First-principles data

We ran LC-ωPBE-D3(BJ)/SMD//B3LYP-D4 on H3PO4-mediated Si–N bond cleavage in the SiF3-NHSiH3 cluster model of SiN_x in water (4 additional explicit water molecules, 1 M etchant, associative mechanism) (remark: this method missed its lab check) and found that its Gibbs energy of the fourth intermediate relative to the separated reactants (adduct, 25 °C) is -37.0 kJ/mol, its Gibbs energy of the fifth transition state relative to the separated reactants (Si-N breaks, 25 °C) is 3.8 kJ/mol and its Gibbs energy of the product complex relative to the separated reactants (25 °C) is -47.8 kJ/mol.